Simulation summary

[r2SCAN ΔSCF] wurtzite AlN [P63mc], Zr on Al's site next to a vacancy of N, charge -2, atom: Zr with 4 N at 2.16 to 2.89 Å and 3 Al at 2.70 to 2.78 Å, part of the defect (remark: such values missed their lab check, which had only other elements): core-level Zr 3d binding-energy shift (relative to Zr on Al's site at charge +1) = -4.15 eV, initial-state part of the Zr 3d shift (relative to Zr on Al's site at charge +1) = -3.38 eV, final-state (screening) part of the Zr 3d shift (relative to Zr on Al's site at charge +1) = -0.77 eV
[PBEsol ΔSCF on HSE06 geometries] o-Hf0.5Zr0.5O2(100) on a-SiO2, Zr atom (bonded to 6 O at 2.05 to 2.22 Å and 1 Cl at 2.40 Å; bonded to the added Cl; 1.7 Å into the orthorhombic Hf0.5Zr0.5O2 from the interface) at an O vacancy with added Cl (charge +1; 0.6 Å into the orthorhombic Hf0.5Zr0.5O2 from the interface) in a stack (remark: atoms' shifts narrowly missed their lab check; one small model of the interface; the alloy is an ordered stand-in): core-level Zr 3d binding-energy shift (relative to the same atom without the defect) = 0.36 eV, initial-state part of the Zr 3d shift (relative to the same atom without the defect) = 0.45 eV, final-state (screening) part of the Zr 3d shift (relative to the same atom without the defect) = -0.09 eV
[PBEsol ΔSCF on r2SCAN geometries] monoclinic ZrO2 [P21/c], Ta on Zr's site next to interstitial O, charge -1, atom: Zr with 8 O at 2.05 to 2.40 Å, 2.3 Å from the defect (remark: such values missed their lab check, which had only other elements): core-level Zr 3d binding-energy shift (relative to the perfect crystal) = -0.23 eV